First-principles data

Randomly distributed substitutional Mo on Sc sites in Al₃Sc in Pm3̄m, #221 (c = 2.9/100 per lattice site, or 12% relative to Sc sites only) was studied in r²SCAN on PBEsol geometries, where its approximate relative contribution of scandium to the PDOS at E_F equals 52 %, its approximate relative contribution of aluminum to the PDOS at E_F equals 26 % and its approximate relative contribution of molybdenum to the PDOS at E_F equals 22 %.

Randomly placed S atoms on Rh sites in Rh in Fm-3m (12.0 per 100 lattice sites) was studied in r²SCAN on PBEsol geometries (remark: many defects may have changed form on relaxing; not fully relaxed), where its approximate relative contribution of rhodium to the PDOS at E_F equals 98 % and its approximate relative contribution of sulfur to the PDOS at E_F equals 2 %.